Relaxed structures from a DFT study of these cases:
- an O vacancy with added F near the interface of Al2O3 on GaN(0001)
- an O vacancy near the interface of Al2O3 on GaN(0001)

They can include metastable forms and reference structures, such as a clean host or a free molecule. Learned potentials proposed many of the starting structures, and made any amorphous part.

A periodic cell (Al52FGa75H4N75O78, charge +1), relaxed in HSE06:
285
Lattice="11.4785 0 0 -0.4415 11.47 0 -0.3313 -0.3754 23.6772" pbc="T T T"
N 2.535 3.998 0.05
N 0.797 10.089 0.03
N 8.756 2.46 0.132
N 7.875 5.494 0.076
N 6.544 0.175 0.243
N 0.341 1.688 0.202
N 10.967 4.773 0.186
N 4.753 6.276 0.198
N 10.05 7.837 0.24
N 6.964 8.56 0.166
N 3.917 9.375 0.208
N 1.696 7.06 0.264
N 9.165 10.895 0.269
Ga 5.162 1.48 0.675
Ga 2.162 2.196 0.697
Ga 7.367 3.736 0.696
Ga 2.544 10.631 0.74
Ga 10.484 2.997 0.805
Ga 4.312 4.472 0.75
Ga 1.25 5.24 0.812
Ga 9.589 6.024 0.812
Ga 6.564 6.756 0.787
Ga 3.484 7.583 0.833
Ga 0.338 8.352 0.813
Ga 5.679 9.833 0.843
Ga 10.972 11.334 0.794
Ga 8.308 0.727 0.851
Ga 8.701 9.082 0.863
N 5.185 1.441 2.666
N 2.115 2.203 2.671
N 10.505 2.967 2.746
N 7.398 3.726 2.689
N 4.306 4.489 2.714
N 6.532 6.785 2.745
N 2.541 10.621 2.709
N 10.958 11.372 2.739
N 8.29 0.689 2.779
N 1.238 5.259 2.752
N 9.618 6.02 2.761
N 3.437 7.563 2.768
N 0.354 8.325 2.757
N 8.729 9.087 2.795
N 5.651 9.854 2.775
Ga 3.431 0.935 3.338
Ga 5.638 3.215 3.331
Ga 6.509 0.184 3.364
Ga 0.36 1.692 3.361
Ga 8.727 2.479 3.375
Ga 2.553 3.972 3.366
Ga 10.948 4.751 3.386
Ga 7.845 5.499 3.361
Ga 4.761 6.271 3.361
Ga 1.672 7.043 3.394
Ga 10.064 7.806 3.39
Ga 6.963 8.567 3.401
Ga 3.87 9.355 3.372
Ga 0.796 10.103 3.393
Ga 9.182 10.879 3.386
N 6.513 0.173 5.314
N 3.421 0.929 5.302
N 0.348 1.687 5.322
N 8.736 2.464 5.331
N 5.636 3.221 5.295
N 2.537 3.976 5.328
N 10.943 4.743 5.342
N 7.847 5.511 5.316
N 4.752 6.282 5.32
N 1.66 7.031 5.347
N 10.065 7.802 5.346
N 6.964 8.58 5.346
N 3.863 9.341 5.326
N 0.782 10.091 5.344
N 9.182 10.874 5.336
Ga 8.284 0.671 5.945
Ga 5.185 1.442 5.933
Ga 7.4 3.732 5.941
Ga 4.308 4.494 5.93
Ga 6.524 6.788 5.943
Ga 5.629 9.86 5.949
Ga 11.388 -0.093 5.972
Ga 2.104 2.195 5.972
Ga 10.505 2.959 5.969
Ga 1.221 5.251 5.989
Ga 9.611 6.015 5.958
Ga 3.423 7.554 5.958
Ga 0.347 8.307 5.991
Ga 8.742 9.086 5.958
Ga 2.545 10.617 5.955
N -0.081 -0.104 7.931
N 8.282 0.656 7.899
N 5.175 1.443 7.884
N 2.095 2.191 7.944
N 10.507 2.949 7.936
N 7.4 3.733 7.895
N 4.297 4.503 7.883
N 9.605 6.007 7.913
N 6.527 6.802 7.893
N 3.405 7.55 7.921
N 8.754 9.086 7.909
N 5.617 9.866 7.902
N 2.536 10.61 7.905
N 1.207 5.241 7.969
N 0.351 8.291 7.962
Ga 6.504 0.187 8.531
Ga 3.428 0.907 8.541
Ga 8.721 2.44 8.51
Ga 5.622 3.228 8.485
Ga 7.836 5.52 8.535
Ga 4.758 6.29 8.495
Ga 6.97 8.605 8.493
Ga 3.852 9.339 8.536
Ga 0.334 1.664 8.593
Ga 2.557 3.973 8.558
Ga 10.902 4.74 8.588
Ga 1.666 7.011 8.61
Ga 10.047 7.781 8.552
Ga 0.793 10.085 8.573
Ga 9.185 10.874 8.55
N 8.708 2.437 10.446
N 5.613 3.248 10.424
N 4.766 6.31 10.429
N 6.981 8.655 10.427
N 6.469 0.23 10.489
N 3.418 0.886 10.501
N 2.585 3.958 10.54
N 7.808 5.526 10.5
N 10.044 7.758 10.509
N 3.838 9.337 10.486
N 0.813 10.037 10.54
N 9.208 10.891 10.499
N 0.327 1.639 10.598
N 10.853 4.73 10.574
N 1.663 6.958 10.653
Ga 7.383 3.715 11.003
Ga 6.512 6.861 11.045
Ga 5.623 9.898 11.031
Ga 5.142 1.51 11.099
Ga 2.124 2.16 11.095
Ga 10.43 2.914 11.112
Ga 4.364 4.549 11.069
Ga 3.467 7.559 11.125
Ga 0.318 8.262 11.106
Ga 8.755 9.121 11.064
Ga 8.265 0.661 11.156
Ga 1.171 5.126 11.179
Ga 9.529 6.022 11.238
Ga 2.55 10.59 11.204
Ga -0.519 11.273 11.247
H 8.241 0.593 12.695
O 7.29 3.384 12.834
O 6.622 7.351 12.816
O 4.747 2.038 12.915
O 0.993 4.388 12.897
O 4.754 4.783 12.938
O 3.884 7.506 12.931
O 9.039 9.044 12.899
O 5.383 9.951 12.859
O 1.982 1.914 12.98
O 10.291 2.69 13.036
F 0.104 8.165 13.017
O 9.104 6.183 13.095
O -0.231 10.77 13.052
O 2.629 10.783 13.113
Al 8.174 7.702 13.637
Al 0.479 2.53 13.723
Al 5.662 3.396 13.743
Al 5.364 8.338 13.793
Al 8.654 2.9 13.89
Al 4.069 6.08 13.941
Al 4.229 10.757 13.948
Al 10.514 9.35 14.048
Al 3.369 2.052 14.117
Al 1.14 11.169 14.28
Al 1.167 4.894 14.518
O 8.536 1.346 14.757
Al 9.452 5.776 14.828
O 6.985 8.64 14.804
O 0.273 1.036 14.856
O 2.555 5.884 14.884
O 5.388 0.567 14.956
O 4.169 3.414 15.008
O 9.628 7.729 15.015
O 4.4 9.39 15.011
O 8.989 4.089 15.101
O 5.147 6.845 15.052
O 2.941 0.719 15.248
O 6.703 3.046 15.201
O 1.241 3.244 15.199
O -0.305 5.438 15.205
O 9.394 10.365 15.221
Al 10.059 0.629 15.343
O 0.595 9.71 15.259
Al 6.909 1.227 15.582
O 7.608 6.025 15.656
Al 7.878 9.746 15.874
Al 6.525 7.362 16.119
Al 7.515 4.311 16.274
O 7.115 11.144 16.504
Al 4.372 0.866 16.552
Al 0.635 2.17 16.631
Al 2.459 6.524 16.561
O 10.331 1.667 16.73
Al 4.31 3.916 16.735
O 2.641 8.252 16.689
Al 4.11 9.173 16.69
Al 9.533 7.798 16.814
Al 0.915 8.927 16.882
Al -0.233 5.351 17.008
O 7.921 8.409 17.047
O 0.799 6.768 17.072
O 6.064 1.483 17.185
O 9.655 6.099 17.188
O 5.915 4.527 17.334
O 3.751 2.38 17.404
O 5.343 8.038 17.361
O 0.229 3.727 17.528
O 3.206 5.198 17.461
O 10.682 8.894 17.509
O 3.979 10.767 17.459
O 8.559 3.944 17.754
O 1.377 1.265 17.939
Al 9.487 2.506 18.018
Al 7.076 0.404 18.054
O 1.542 9.779 18.43
O 8.484 1.188 18.674
Al 9.046 5.563 18.834
Al 1.489 -0.06 19.093
Al 5.086 7.685 19.084
Al 3.466 2.365 19.163
Al 5.926 4.668 19.161
Al 10.197 9.231 19.238
O 10.793 5.082 19.321
O 5.877 10.847 19.256
O -0.659 10.985 19.341
O 10.547 2.251 19.431
Al 0.331 3.511 19.387
Al 2.952 5.325 19.419
O 4.677 6.012 19.421
O 3.755 8.822 19.391
O 8.636 10.172 19.378
Al 4.068 10.659 19.362
O 2.188 3.636 19.458
O 1.721 6.649 19.544
O 9.644 7.321 19.452
Al 9.851 0.506 19.648
O 3.359 0.598 19.555
O 4.928 3.292 19.717
O 7.525 5.231 19.746
Al 1.965 8.462 19.677
Al -0.143 6.712 19.938
Al 7.076 9.746 19.9
O 6.498 8.139 19.951
O 0.174 8.529 20.138
O 1.585 -0.28 21.114
O 0.514 3.647 21.3
O 3.081 5.136 21.323
O 3.977 10.633 21.31
O 9.329 0.661 21.391
O 6.771 2.111 21.375
O 3.437 2.278 21.482
O 2.077 8.669 21.495
Al 5.297 2.972 21.622
O 8.987 3.883 21.602
O 5.815 4.79 21.609
O 10.832 6.269 21.632
Al 3.147 0.446 21.666
Al 7.596 5.135 21.716
O 4.834 7.654 21.749
O 10.014 9.279 21.701
O 7.222 9.788 21.664
Al 2.241 3.641 21.822
O 7.987 6.913 21.766
Al 0.496 9.609 21.755
Al 8.378 2.151 21.928
Al 6.632 8.085 21.907
Al 10.622 4.508 22.015
Al 4.491 5.911 22.023
Al 3.684 9.023 22.037
Al 9.621 7.518 22.057
Al 8.769 10.498 22.123
H 6.254 -0.238 22.902
H -0.023 1.295 22.86
H 1.366 6.705 22.924
N 3.095 0.518 23.641
N 5.267 2.865 23.666

A periodic cell (Al52FGa75H4N75O78, charge +1), relaxed in HSE06:
285
Lattice="11.4785 0 0 -0.4415 11.47 0 -0.3313 -0.3754 23.6772" pbc="T T T"
N 7.855 5.5 0.043
N 0.789 10.088 0.038
N 8.738 2.458 0.118
N 2.523 4.012 0.066
N 10.949 4.787 0.129
N 6.534 0.175 0.232
N 0.332 1.69 0.194
N 4.739 6.27 0.169
N 6.955 8.557 0.153
N 3.894 9.366 0.186
N 1.677 7.066 0.26
N 10.037 7.835 0.302
N 9.151 10.89 0.287
Ga 5.155 1.486 0.67
Ga 2.154 2.203 0.694
Ga 7.352 3.741 0.676
Ga 4.305 4.473 0.748
Ga 2.539 10.632 0.741
Ga 10.472 3.011 0.774
Ga 1.221 5.246 0.8
Ga 9.571 6.005 0.806
Ga 6.548 6.753 0.771
Ga 3.473 7.576 0.823
Ga 0.336 8.359 0.839
Ga 5.66 9.832 0.822
Ga 10.963 11.341 0.798
Ga 8.295 0.733 0.852
Ga 8.676 9.086 0.889
N 5.184 1.449 2.66
N 2.111 2.211 2.666
N 10.501 2.979 2.723
N 7.394 3.735 2.675
N 4.305 4.496 2.71
N 1.227 5.269 2.744
N 6.528 6.792 2.731
N 2.539 10.629 2.707
N 10.954 11.38 2.741
N 8.286 0.699 2.778
N 9.611 6.021 2.757
N 3.435 7.567 2.76
N 0.352 8.336 2.775
N 8.721 9.095 2.811
N 5.646 9.861 2.759
Ga 3.431 0.946 3.333
Ga 5.638 3.222 3.328
Ga 6.506 0.191 3.361
Ga 0.355 1.706 3.353
Ga 8.726 2.491 3.368
Ga 2.549 3.982 3.356
Ga 10.942 4.755 3.383
Ga 7.838 5.505 3.358
Ga 4.762 6.277 3.356
Ga 1.672 7.048 3.394
Ga 10.057 7.808 3.391
Ga 6.952 8.573 3.4
Ga 3.869 9.363 3.365
Ga 0.795 10.118 3.399
Ga 9.177 10.89 3.391
N 6.519 0.187 5.312
N 3.426 0.948 5.295
N 0.351 1.705 5.313
N 8.743 2.478 5.326
N 5.644 3.232 5.292
N 2.543 3.99 5.316
N 10.946 4.755 5.339
N 7.851 5.522 5.312
N 4.764 6.293 5.312
N 1.667 7.047 5.349
N 10.066 7.812 5.348
N 6.967 8.591 5.345
N 3.872 9.361 5.317
N 0.787 10.111 5.349
N 9.184 10.887 5.339
Ga 5.189 1.455 5.937
Ga 7.407 3.744 5.945
Ga 4.315 4.505 5.926
Ga 6.535 6.8 5.948
Ga 3.442 7.573 5.941
Ga 11.388 -0.07 5.971
Ga 8.29 0.689 5.951
Ga 2.107 2.21 5.969
Ga 10.511 2.971 5.975
Ga 1.227 5.259 5.979
Ga 9.613 6.022 5.959
Ga 0.349 8.326 5.982
Ga 8.743 9.1 5.959
Ga 5.639 9.876 5.95
Ga 2.555 10.64 5.952
N -0.078 -0.074 7.928
N 8.3 0.676 7.907
N 5.183 1.457 7.885
N 2.101 2.213 7.936
N 10.524 2.966 7.942
N 7.416 3.748 7.896
N 4.312 4.518 7.876
N 9.614 6.017 7.918
N 6.552 6.82 7.897
N 3.443 7.581 7.898
N 8.765 9.102 7.916
N 5.64 9.886 7.901
N 2.553 10.644 7.901
N 1.222 5.26 7.955
N 0.357 8.32 7.964
Ga 6.519 0.21 8.539
Ga 8.739 2.461 8.525
Ga 5.639 3.239 8.491
Ga 4.783 6.303 8.487
Ga 1.707 7.037 8.535
Ga 10.044 7.789 8.538
Ga 6.981 8.624 8.513
Ga 3.874 9.375 8.527
Ga 0.807 10.133 8.541
Ga 3.432 0.947 8.568
Ga 0.352 1.684 8.619
Ga 2.572 3.988 8.557
Ga 10.918 4.755 8.591
Ga 7.847 5.528 8.557
Ga 9.198 10.89 8.565
N 5.635 3.256 10.416
N 4.799 6.326 10.415
N 6.5 0.255 10.487
N 3.404 0.943 10.523
N 8.741 2.464 10.461
N 2.596 3.999 10.53
N 7.826 5.537 10.526
N 10.066 7.756 10.53
N 7.006 8.678 10.451
N 3.863 9.392 10.471
N 0.824 10.084 10.521
N 9.23 10.891 10.519
N 0.349 1.643 10.619
N 10.895 4.753 10.577
N 1.722 7.03 10.562
Ga 0.362 8.293 10.876
Ga 7.39 3.719 11.046
Ga 5.159 1.522 11.145
Ga 10.469 2.927 11.132
Ga 4.391 4.557 11.059
Ga 1.228 5.23 11.098
Ga 6.532 6.881 11.076
Ga 3.522 7.607 11.082
Ga 8.783 9.129 11.102
Ga 5.645 9.938 11.056
Ga 8.287 0.686 11.156
Ga 2.126 2.223 11.199
Ga 2.564 10.639 11.197
Ga -0.068 -0.18 11.288
Ga 9.545 6.007 11.283
H 8.348 0.631 12.696
O 6.638 7.423 12.836
O 4.809 1.874 12.928
O 7.297 3.328 12.86
O 4.829 4.743 12.905
O 1.089 5.032 12.926
O 3.965 7.532 12.866
O 9.157 8.96 12.935
O 5.354 10.032 12.875
O 1.813 2.42 13.042
O 10.358 2.945 13.064
O 9.05 6.146 13.14
O -0.228 10.674 13.084
O 2.555 10.84 13.085
F 0.34 7.657 13.472
Al 5.591 3.251 13.74
Al 8.188 7.693 13.682
Al 0.46 3.538 13.781
Al 5.341 8.427 13.807
Al 8.692 2.875 13.873
Al 4.172 6.084 13.857
Al 4.169 10.921 13.926
Al 10.51 9.323 14.174
Al 0.916 6.201 14.287
Al 1.131 11.171 14.302
Al 2.808 2.393 14.533
O 2.641 6.09 14.722
O 8.608 1.32 14.761
O -0.391 5.024 14.798
Al 9.315 5.699 14.909
O 6.998 8.657 14.857
O 5.494 0.482 15.042
O 4.12 3.521 14.998
O 5.156 6.893 15.043
O 4.264 9.438 14.968
O 9.636 7.636 15.104
O 2.998 0.738 15.226
O 0.379 0.796 15.166
O 6.616 2.968 15.235
O 8.885 4.004 15.165
O 0.668 9.655 15.226
O 9.415 10.3 15.277
Al 10.111 0.565 15.392
O 1.342 3.137 15.354
Al 6.984 1.183 15.615
O 7.56 5.962 15.727
Al 7.934 9.674 15.978
Al 6.526 7.35 16.136
Al 7.426 4.218 16.294
O 0.813 6.476 16.31
Al 2.556 6.497 16.433
Al 4.462 0.846 16.52
Al -0.135 5.017 16.581
O 7.214 11.113 16.582
Al 0.625 1.99 16.652
Al 4.325 3.927 16.723
Al 4.078 9.175 16.659
O 10.307 1.536 16.83
O 2.586 8.217 16.823
Al 0.986 9.121 16.871
O 9.816 5.831 16.973
Al 9.599 7.6 17.007
O 7.97 8.299 17.096
O 6.114 1.453 17.231
O 3.778 2.359 17.32
O 5.321 8.06 17.348
O 5.895 4.508 17.369
O 3.207 5.2 17.412
O 10.804 8.828 17.44
O 0.086 3.597 17.54
O 3.959 10.755 17.469
O 8.503 3.844 17.768
Al 7.103 0.377 18.102
O 1.466 1.369 18.115
Al 9.504 2.458 18.061
O 1.541 9.852 18.461
Al 9.057 5.362 18.709
O 8.472 1.175 18.768
Al 3.337 2.335 19.035
O 9.668 7.214 19.006
Al 5.057 7.683 19.069
Al 10.259 9.293 19.112
Al 1.514 -0.024 19.204
Al 5.88 4.647 19.201
O 1.606 6.641 19.331
O 8.67 10.113 19.35
O 5.883 10.788 19.265
O -0.649 11.009 19.295
Al 0.305 3.468 19.398
O 2.142 3.67 19.388
Al 2.905 5.328 19.361
O 4.626 6.015 19.402
O 3.718 8.803 19.41
Al 4.066 10.643 19.371
O 10.542 2.202 19.497
O 10.688 4.958 19.471
O 3.377 0.601 19.604
Al 1.913 8.443 19.634
Al 9.85 0.492 19.686
O 4.824 3.274 19.688
O 7.523 5.205 19.707
Al -0.241 6.667 19.842
O 6.481 8.1 19.941
Al 7.102 9.688 19.874
O 0.093 8.495 20.082
O 1.567 -0.295 21.13
O 0.521 3.626 21.313
O 3.014 5.176 21.288
O 3.948 10.609 21.319
O 9.313 0.626 21.414
O 6.731 2.095 21.355
O 3.397 2.291 21.533
O 5.789 4.784 21.536
O 2.021 8.622 21.455
Al 5.245 2.948 21.578
O 8.95 3.859 21.59
O 10.766 6.322 21.573
O 7.237 9.756 21.639
Al 3.147 0.454 21.676
Al 7.589 5.132 21.661
O 8.008 6.922 21.73
O 4.816 7.646 21.739
O 10.018 9.26 21.746
Al 2.227 3.657 21.847
Al 0.464 9.584 21.77
Al 8.342 2.135 21.912
Al 10.593 4.519 21.925
Al 6.619 8.07 21.895
Al 4.46 5.903 21.987
Al 3.64 8.995 22.01
Al 8.758 10.475 22.148
Al 9.61 7.529 22.158
H 6.242 -0.231 22.891
H -0.026 1.295 22.853
H 1.343 6.721 22.92
N 3.086 0.517 23.646
N 5.255 2.869 23.652

A periodic cell (Al52FGa75H4N75O78, net moment 1 μB), relaxed in HSE06:
285
Lattice="11.4785 0 0 -0.4415 11.47 0 -0.3313 -0.3754 23.6772" pbc="T T T"
N 7.854 5.495 0.04
N 0.787 10.084 0.029
N 8.738 2.453 0.112
N 2.523 4.007 0.069
N 10.948 4.784 0.121
N 6.954 8.553 0.147
N 6.534 0.172 0.225
N 0.332 1.687 0.186
N 4.739 6.265 0.16
N 3.895 9.363 0.18
N 1.678 7.063 0.251
N 10.036 7.831 0.296
N 9.147 10.884 0.281
Ga 5.154 1.481 0.67
Ga 2.153 2.197 0.694
Ga 7.352 3.735 0.674
Ga 4.306 4.471 0.747
Ga 2.538 10.627 0.736
Ga 8.294 0.73 0.848
Ga 10.472 3.008 0.768
Ga 1.22 5.243 0.795
Ga 9.572 6.001 0.802
Ga 6.547 6.749 0.767
Ga 3.474 7.572 0.816
Ga 0.336 8.356 0.831
Ga 5.661 9.829 0.818
Ga 10.961 11.338 0.79
Ga 8.675 9.081 0.885
N 5.185 1.451 2.655
N 2.113 2.211 2.661
N 10.502 2.979 2.715
N 7.395 3.735 2.669
N 4.308 4.497 2.705
N 1.228 5.269 2.734
N 9.612 6.02 2.747
N 6.529 6.793 2.723
N 3.439 7.568 2.749
N 2.541 10.631 2.697
N 10.954 11.383 2.729
N 8.287 0.7 2.771
N 0.354 8.337 2.762
N 8.721 9.096 2.802
N 5.648 9.863 2.751
Ga 3.432 0.947 3.333
Ga 5.639 3.224 3.329
Ga 6.507 0.192 3.361
Ga 0.356 1.708 3.351
Ga 8.728 2.492 3.366
Ga 2.55 3.984 3.354
Ga 10.943 4.756 3.38
Ga 7.84 5.506 3.356
Ga 4.764 6.279 3.356
Ga 1.674 7.05 3.388
Ga 10.058 7.809 3.384
Ga 6.954 8.575 3.398
Ga 3.87 9.365 3.361
Ga 0.796 10.121 3.392
Ga 9.179 10.892 3.386
N 6.522 0.193 5.308
N 3.429 0.955 5.288
N 0.355 1.712 5.305
N 8.746 2.484 5.319
N 5.646 3.239 5.288
N 2.547 3.997 5.309
N 10.949 4.76 5.328
N 7.854 5.529 5.304
N 4.767 6.299 5.306
N 1.673 7.052 5.331
N 10.068 7.817 5.331
N 6.97 8.597 5.336
N 3.875 9.368 5.307
N 0.791 10.121 5.332
N 9.188 10.895 5.328
Ga 5.191 1.461 5.94
Ga 7.411 3.752 5.944
Ga 4.317 4.513 5.929
Ga 6.538 6.807 5.947
Ga 3.442 7.58 5.942
Ga -0.086 -0.064 5.969
Ga 8.294 0.694 5.951
Ga 2.111 2.219 5.971
Ga 10.516 2.98 5.975
Ga 1.231 5.27 5.979
Ga 9.619 6.031 5.958
Ga 0.353 8.333 5.973
Ga 8.75 9.106 5.957
Ga 5.641 9.88 5.952
Ga 2.558 10.646 5.951
N -0.074 -0.061 7.915
N 8.304 0.688 7.901
N 5.186 1.469 7.884
N 2.108 2.229 7.932
N 10.528 2.978 7.936
N 7.42 3.76 7.89
N 4.315 4.531 7.875
N 1.226 5.273 7.941
N 9.622 6.029 7.904
N 6.557 6.831 7.89
N 3.447 7.594 7.887
N 0.364 8.333 7.922
N 8.774 9.114 7.901
N 5.647 9.895 7.897
N 2.561 10.656 7.89
Ga 6.524 0.219 8.537
Ga 8.744 2.474 8.523
Ga 5.643 3.253 8.492
Ga 4.785 6.32 8.489
Ga 6.997 8.634 8.51
Ga 3.875 9.385 8.527
Ga 0.809 10.128 8.55
Ga 3.432 0.955 8.572
Ga 0.359 1.694 8.615
Ga 2.57 4.009 8.566
Ga 10.928 4.771 8.589
Ga 7.859 5.544 8.553
Ga 1.696 7.064 8.554
Ga 10.073 7.805 8.552
Ga 9.207 10.898 8.56
N 5.643 3.272 10.415
N 4.814 6.343 10.413
N 7.02 8.694 10.446
N 6.507 0.266 10.483
N 3.413 0.966 10.526
N 8.744 2.478 10.456
N 2.598 4.019 10.541
N 7.834 5.545 10.516
N 1.738 7.038 10.517
N 10.069 7.77 10.491
N 3.871 9.407 10.471
N 0.834 10.124 10.48
N 9.237 10.907 10.514
N 0.356 1.675 10.611
N 10.906 4.768 10.572
Ga 7.397 3.737 11.046
Ga 5.654 9.942 11.042
Ga 8.297 0.694 11.146
Ga 5.167 1.536 11.142
Ga 10.474 2.951 11.12
Ga 4.396 4.576 11.054
Ga 1.232 5.277 11.106
Ga 6.548 6.896 11.069
Ga 3.507 7.613 11.072
Ga 8.819 9.125 11.085
Ga 2.131 2.244 11.204
Ga 0.383 8.325 11.168
Ga 2.55 10.651 11.187
Ga -0.042 -0.164 11.254
Ga 9.561 6.045 11.258
H 8.345 0.663 12.688
O 6.669 7.433 12.832
O 4.84 1.885 12.925
O 7.301 3.35 12.866
O 4.821 4.747 12.908
O 1.065 5.067 12.949
O 3.978 7.526 12.858
O 9.194 8.974 12.939
O 5.385 10.019 12.868
O 1.811 2.453 13.062
O 10.35 2.954 13.058
O 9.048 6.138 13.123
O -0.207 10.777 13.083
O 2.579 10.885 13.09
Al 5.596 3.263 13.737
Al 8.224 7.705 13.68
Al 0.438 3.553 13.783
Al 5.363 8.409 13.795
Al 8.693 2.866 13.865
Al 4.161 6.086 13.861
F 0.272 7.701 13.88
Al 4.197 10.89 13.899
Al 10.598 9.378 14.101
Al 1.596 -0.212 14.301
Al 0.907 6.168 14.37
Al 2.786 2.451 14.565
O 8.603 1.311 14.757
O 11.044 5.005 14.815
O 2.648 6.088 14.755
Al 9.27 5.681 14.892
O 7 8.652 14.863
O 5.474 0.462 15.038
O 4.118 3.549 15.013
O 5.17 6.887 15.03
O 4.266 9.418 14.952
O 0.357 0.868 15.142
O 9.515 7.553 15.143
O 6.597 2.95 15.245
O 8.867 3.981 15.179
O 2.964 0.805 15.258
O 0.701 9.782 15.263
O 9.451 10.275 15.26
Al 10.106 0.549 15.382
O 1.32 3.188 15.386
Al 6.972 1.164 15.602
O 7.527 5.917 15.783
Al 7.962 9.655 15.967
Al 6.527 7.341 16.134
Al 7.416 4.184 16.322
O 0.821 6.371 16.375
Al 4.444 0.84 16.511
Al 2.548 6.474 16.469
Al -0.178 4.958 16.591
Al 4.061 9.155 16.638
O 7.232 11.099 16.563
Al 0.605 1.973 16.654
Al 4.335 3.92 16.741
O 2.558 8.206 16.819
O 10.295 1.463 16.859
Al 0.984 9.164 16.872
O 9.805 5.801 17.036
Al 9.574 7.568 17.004
O 7.957 8.305 17.124
O 6.106 1.42 17.224
O 3.781 2.354 17.331
O 5.3 8.037 17.343
O 5.895 4.473 17.407
O 3.228 5.191 17.445
O 10.809 8.787 17.427
O 3.937 10.737 17.453
O 0.009 3.541 17.566
O 8.497 3.805 17.792
Al 7.111 0.352 18.085
O 1.457 1.359 18.119
Al 9.519 2.432 18.07
O 1.542 9.851 18.473
Al 9.054 5.334 18.722
O 8.464 1.154 18.778
Al 3.329 2.325 19.039
O 9.668 7.218 19.041
Al 5.05 7.67 19.064
Al 10.249 9.25 19.104
Al 1.502 -0.032 19.21
Al 5.877 4.633 19.227
O 5.877 10.763 19.243
O 1.608 6.627 19.347
O -0.655 10.976 19.291
Al 0.293 3.438 19.419
O 2.126 3.657 19.385
Al 2.903 5.311 19.37
O 4.625 6.006 19.431
O 3.713 8.79 19.41
O 8.666 10.093 19.351
Al 4.057 10.631 19.352
O 10.537 2.167 19.526
O 10.682 4.937 19.509
O 3.374 0.592 19.603
Al 1.911 8.432 19.634
Al 9.841 0.458 19.684
O 4.811 3.264 19.706
O 7.523 5.193 19.72
Al -0.239 6.656 19.849
O 6.475 8.08 19.937
Al 7.096 9.668 19.861
O 0.098 8.486 20.086
O 1.56 -0.297 21.129
O 0.52 3.602 21.326
O 3.009 5.158 21.293
O 3.947 10.602 21.311
O 9.304 0.608 21.413
O 6.727 2.085 21.356
O 3.388 2.278 21.537
O 5.789 4.773 21.534
O 2.022 8.619 21.455
Al 5.24 2.935 21.585
O 8.948 3.848 21.591
O 10.775 6.318 21.583
O 7.228 9.744 21.628
Al 3.145 0.444 21.671
Al 7.59 5.123 21.666
O 8.006 6.913 21.73
O 4.814 7.639 21.74
O 10.012 9.25 21.743
Al 0.46 9.576 21.762
Al 8.341 2.123 21.905
Al 2.225 3.643 21.857
Al 10.592 4.512 21.915
Al 6.616 8.06 21.891
Al 4.459 5.896 21.977
Al 3.641 8.99 22.005
Al 8.748 10.46 22.144
Al 9.609 7.521 22.153
H -0.023 1.295 22.844
H 6.241 -0.231 22.884
H 1.343 6.717 22.911
N 3.086 0.511 23.642
N 5.253 2.865 23.649
